LC-ωPBE-D3(BJ)/SMD//B3LYP-D4 gives the aqueous cleavage of the Si-O bond of SiH2(OH)-OSiH3 (a cluster model of hydrogen silsesquioxane) by water (helped by H3PO4) (3 further explicit waters, etchant at 1 mol/L, associative path) (remark: this method missed its lab check; the change with temperature is unreliable) a lg(k/s⁻¹) per bond from Eyring theory at 80 °C and c(etchant) = 1 mol/L of 0.9 and a lg(k/s⁻¹) per bond from Eyring theory at 160 °C and c(etchant) = 1 mol/L of 1.2. r2SCAN+rVV10 gives N$_{2}$/a-InGaZnO$_{4}$ with 6.9 surface OH groups per nm² (coverage 0.86 per nm², intact) (remark: one small patch, and a learned potential made the glass; the surface is metastable, as it has a lower form) a Q$_{Bader}$(adsorbate), net of 0.00 e and a vacuum level shift ΔE$_{vac}$ due to adsorption of -0.02 eV. r2SCAN-D4//PBE0-D3(BJ) predicts that the gas-phase reaction Ir(MeCp)(CO)2 → Ir(MeCp)(CO) + CO (remark: not checked against measurements; a ground state's spin is unsure) has a BDE at 298 K of 297.2 kJ/mol. r2SCAN ΔSCF predicts that K at an interstitial site in alpha-quartz SiO$_{2}$ in P3$_{2}$21 (charge +1, atom: Si with 4 O at 1.59 to 1.64 Å, 3.0 Å from the defect) (remark: such values missed their lab check; the frozen core may make Si's shifts 10 to 20% too large) has a Si 2p BE shift vs. pristine crystal of 1.14 eV, a Si 2p initial-state CLS vs. defect-free bulk of 1.18 eV and a ΔE$_{B}$(Si 2p) due to final-state effects (vs. the pristine host) of -0.04 eV.